Computed values

r2SCAN meta-GGA run on SrAg2Si2 in I4/mmm finished: D_calc = 5.91 g/cm^3, energy relative to competing phases = 8 meV per atom, density of states at the Fermi level = 0.28 per eV per atom; vs experimental value: density 5.94 g/cm³ (ThCr2Si2 type, X-ray density, X-ray diffraction)
r2SCAN+rVV10 run on rhombohedral PbBi2Se4 in R-3m, No. 166 finished: magnetization M = 0.00 Bohr magnetons per atom
HSE06 hybrid DFT run on La2TaSbO8 in P2 finished: theoretical E_gap = 5.09 eV
r2SCAN meta-GGA run on YMnSi in P4/nmm finished: D_calc = 4.93 g/cm^3, cohesive energy = 4.68 eV atom⁻¹, density of states at the Fermi level = 0.38 per eV per atom
r2SCAN+rVV10 run on As2SeS2 in Cmc21 finished: total (electronic + ionic) dielectric constant = 9.5
r2SCAN meta-GGA run on tetragonal BaOs2Ge2 in I4/mmm, No. 139 finished: average volume per atom = 21.0 Å^3/atom
r2SCAN meta-GGA run on tetragonal Mn2CoZn2 in I4/mmm, No. 139 finished: max. atomic moment = 3.63 μ_B, saturation magnetisation μ_0M_s = 0.00 T, abs((N_↑ − N_↓)/(N_↑ + N_↓)) at EF = 0.0 %, ferromagnetic stabilization energy relative to the lowest competing magnetic order = -6 meV per magnetic atom
HSE06 hybrid DFT run on cubic LiAgTe in F-43m, No. 216 finished: theoretical minimum vertical gap between the valence and conduction bands = 1.62 eV
r2SCAN meta-GGA run on cubic Ba2HfTiO6 in Fm-3m, No. 225 finished: ΔHf = -3.53 eV atom⁻¹
DFT (PBE) run on cubic ErPtSb in F-43m, No. 216 (remark: 4f moments left out) finished: magnetization M = 0.00 Bohr magnetons per atom
r2SCAN meta-GGA run on tetragonal ThCo2Zn2 in I4/mmm, No. 139 finished: D_calc = 9.58 g/cm^3, energy relative to competing phases = 83 meV per atom, cohesive energy = 3.80 eV atom⁻¹, density of states at the Fermi level = 0.57 per eV per atom
a study of an altermagnet's splitting in HSE06 (with r2SCAN+U's k-mesh correction) run on orthorhombic Mn3HF5 in Pmn21, No. 31 (remark: from a coarse k-mesh) finished: HSE06 mean altermagnetic band splitting = 0.076 eV